Q: What does r2SCAN+rVV10 give for orthorhombic Cd(SH)I in Pmn2₁?
A: The mean Bader charge (Cd) is 0.98 e, the mean Bader charge (H) is 0.05 e, the mean Bader charge (S) is -0.51 e and the mean Bader charge (I) is -0.51 e.